When the SiF₃-Si(OH)₃ + CH3CO3H reaction (aqueous Si-Si oxidation, cluster model of Si) (3 additional explicit water molecules, 1 M etchant, stepwise oxidation) is calculated with ωB97M-V/SMD//B3LYP-D4 (remark: this method missed its lab check; the change with temperature is unreliable), the ΔG‡(80 °C, largest rise from reactants or any earlier minimum) is 47.0 kJ mol⁻¹ and the log₁₀(k_TST/s⁻¹) per bond (80 °C, [etchant] = 1 M) is 5.9.
When the aqueous cleavage of the Si-C bond of SiF3-CH2NH2 (a cluster model of a low-k film, as made or after a plasma) by HF (3 further explicit waters, etchant at 1 mol/L, associative path) is calculated with ωB97M-V/SMD//B3LYP-D4 (remark: this method missed its lab check; the change with temperature is unreliable), the activation free energy at 80 °C (largest rise from the reactants or any earlier minimum, on or off the pathway) is 119.0 kJ mol⁻¹ and the log₁₀(k_TST/s⁻¹) per bond (80 °C, [etchant] = 1 M) is -4.7.
When the aqueous cleavage of the Ge-O bond of GeF3-OSi(OH)3 (a cluster model of a silicate of Ge) by HCl (3 further explicit waters, etchant at 1 mol/L, its parts already together, associative path) is calculated with ωB97M-V/SMD//B3LYP-D4 (remark: this method missed its lab check; the change with temperature is unreliable), the ΔG‡(80 °C, largest rise from reactants or any earlier minimum) is 29.9 kJ mol⁻¹ and the log10 of the reaction rate per bond in 1/s from the Eyring equation at 80 °C with the preassociated etchant complex at 1 M is 8.4.
We ran ωB97M-V/SMD//B3LYP-D4 on H₂O₂/F⁻ oxidation of the Si-H bond in the SiGe cluster model Si(GeH₃)₃-H, in water (multi-step oxidation pathway, 3 extra explicit waters, 1 mol L⁻¹ pre-associated etchant) (remark: this method missed its lab check; the change with temperature is unreliable) and found that its ΔG‡(80 °C, largest rise from reactants or any earlier minimum) is 142.0 kJ mol⁻¹ and its log10 of the reaction rate per bond in 1/s from the Eyring equation at 80 °C with the preassociated etchant complex at 1 M is -8.1.
When the aqueous oxidation of the Ge-H bond of GeH3-H by H2O2 with NH3 (3 further explicit waters, etchant at 1 mol/L, its parts already together, one-step oxidation) is calculated with ωB97M-V/SMD//B3LYP-D4 (remark: this method missed its lab check; the change with temperature is unreliable; B3LYP-D4 and ωB97M-V disagree, so the saddle may be misplaced; probably too high, as this functional overestimates saddles with a long O-O bond; ωB97M-V's barriers for Ge and SiGe are far above those from measured etch rates), the ΔG‡(80 °C, largest rise from reactants or any earlier minimum) is 172.0 kJ mol⁻¹ and the log10 of the reaction rate per bond in 1/s from the Eyring equation at 80 °C with the preassociated etchant complex at 1 M is -12.6.
We ran ωB97M-V/SMD//B3LYP-D4 on the aqueous oxidation of the Ge-Ge bond of Ge(GeH3)3-GeH3 (a cluster model of germanium) by H2O2 with HF (3 further explicit waters, etchant at 1 mol/L, its parts already together, one-step oxidation) (remark: this method missed its lab check; the change with temperature is unreliable; B3LYP-D4 and ωB97M-V disagree, so the saddle may be misplaced; probably too high, as this functional overestimates saddles with a long O-O bond; ωB97M-V's barriers for Ge and SiGe are far above those from measured etch rates) and found that its ΔG‡(80 °C, largest rise from reactants or any earlier minimum) is 175.4 kJ mol⁻¹ and its log10 of the reaction rate per bond in 1/s from the Eyring equation at 80 °C with the preassociated etchant complex at 1 M is -13.1.
When H₃PO₄ attack on a Zr(OH)₃-OZr(OH)₃ cluster representing ZrO₂ with Zr–O bond rupture in aqueous medium (extra explicit waters: 2, etchant: 1 M, path: new group binds to the metal first) is calculated with ωB97M-V/SMD//B3LYP-D4 (remark: this method missed its lab check; the change with temperature is unreliable; another path, with a much lower barrier, may be taken instead; the metal has fewer neighbors than in many solids, so may react far more easily than its film; the metal may hold too few waters; ωB97M-V's barriers on metals are below measured ones; forms with a further bridge, which can be much lower, were left out), the ΔG‡(80 °C, largest rise from reactants or any earlier minimum) is 51.1 kJ mol⁻¹, the log₁₀(k_TST/s⁻¹) per bond (80 °C, [etchant] = 1 M) is 5.3, the ΔG‡(160 °C, largest rise from reactants or any earlier minimum) is 51.9 kJ mol⁻¹ and the log₁₀(k_TST/s⁻¹) per bond (160 °C, [etchant] = 1 M) is 6.7.
When the SiF-Si bond at a vertex of a ten-atom silicon cage with H caps, as on Si(111), under oxidation by ClO⁻ in water (3 additional explicit water molecules, 1 M etchant, stepwise oxidation) is calculated with ωB97M-V/SMD//B3LYP-D4 (remark: this method missed its lab check; the change with temperature is unreliable; the vibrations don't confirm a saddle; only the oxidant's O transfer was searched, and its Cl transfer may be much faster), the ΔG‡(80 °C, largest rise from reactants or any earlier minimum) is 52.0 kJ mol⁻¹ and the log₁₀(k_TST/s⁻¹) per bond (80 °C, [etchant] = 1 M) is 5.2.
We ran ωB97M-V/SMD//B3LYP-D4 on the aqueous Ge(SiH₃)(OH)₂-SiH₃ + OH⁻ reaction (Ge–Si cleavage, SiGe cluster model) (associative pathway, 4 additional explicit waters, etchant concentration 1 mol/L) (remark: this method missed its lab check; the change with temperature is unreliable; ωB97M-V's barriers for Ge and SiGe are far above those from measured etch rates) and found that its ΔG‡(80 °C, largest rise from reactants or any earlier minimum) is 81.6 kJ mol⁻¹ and its log₁₀(k_TST/s⁻¹) per bond (80 °C, [etchant] = 1 M) is 0.8.
When the aqueous cleavage of the Si-H bond of Si-H on the dimer of a nine-atom cage cut from Si(100) and capped with H (a cluster model of silicon) by NH2O⁻ (3 further explicit waters, etchant at 1 mol/L, associative path) is calculated with ωB97M-V/SMD//B3LYP-D4 (remark: this method missed its lab check; the change with temperature is unreliable), the ΔG‡(80 °C, largest rise from reactants or any earlier minimum) is 84.1 kJ mol⁻¹ and the log₁₀(k_TST/s⁻¹) per bond (80 °C, [etchant] = 1 M) is 0.4.
When the aqueous cleavage of the Si-N bond of Si(NHSiH3)(OH)2-NHSiH3 (a cluster model of silicon nitride) by HF with HCl (3 further explicit waters, etchant at 1 mol/L, its parts already together, associative path) is calculated with ωB97M-V/SMD//B3LYP-D4 (remark: this method missed its lab check; the change with temperature is unreliable; ωB97M-V's Si-N barriers are far below those from measured etch rates), the ΔG‡(80 °C, largest rise from reactants or any earlier minimum) is 33.0 kJ mol⁻¹ and the log10 of the reaction rate per bond in 1/s from the Eyring equation at 80 °C with the preassociated etchant complex at 1 M is 8.0.
When the aqueous cleavage of the Si-C bond of Si(OH)F2-CH2SiH3 (a cluster model of SiC or SiCO) by F⁻ with NH4⁺ (3 further explicit waters, etchant at 1 mol/L, its parts already together, associative path) is calculated with ωB97M-V/SMD//B3LYP-D4 (remark: this method missed its lab check; the change with temperature is unreliable; B3LYP-D4 and ωB97M-V disagree, so the saddle may be misplaced), the ΔG‡(80 °C, largest rise from reactants or any earlier minimum) is 147.2 kJ mol⁻¹ and the log10 of the reaction rate per bond in 1/s from the Eyring equation at 80 °C with the preassociated etchant complex at 1 M is -8.9.